TiMnRhSi [F-43m], at 600 K / r²SCAN / κ_L 12 W m⁻¹ K⁻¹ / lattice thermal conductivity κ_l in the absence of isotopic disorder 12 W m⁻¹ K⁻¹ / phonon thermal conductivity κ_ph in grains of size 100 nm 9.6 W m⁻¹ K⁻¹ / thermal diffusivity α (lattice only) 3.8 mm²/s / ρc_v 3.19 MJ/(m³ K) / specific-heat-weighted anharmonic phonon linewidth in percent of frequency 0.69